O vacancy with added N near the interface of SiO2 on the polar faces of Al0.25Ga0.75N, 1.0 Å inside a-SiO2, from interface 1, the metal face (0001) of Al0.25Ga0.75N against SiO2
functional: HISS
remark: one site in one model; the same calculation in HSE06 missed its lab check
Et − Ev (+3/+2), Al0.25Ga0.75N: 0.05 eV
Et − Ev (+2/+1), Al0.25Ga0.75N: 1.07 eV
Et − Ev (+1/0), Al0.25Ga0.75N: 1.92 eV
Et − Ev (0/-1), Al0.25Ga0.75N: 3.20 eV